DFT results

When boron at the gallium position paired with an arsenic vacancy in zinc blende gallium monoarsenide (charge 0, spin 1/2, about Cs symmetry, nucleus: As with 4 Ga at 2.45 to 2.46 Å, 5.87 Å from the atom with the most spin, mean of 2 alike) is calculated with PBEsol on HSE06 geometries (remark: this charge is never the stable one; the isotropic part lacks core polarization; in a test radical the isotropic part was over 25% off the all-electron value), the isotropic ⁷⁵As hyperfine coupling a is 98.9 MHz and the axial ⁷⁵As hyperfine coupling b (A∥ = a + 2b) is 5.57 MHz.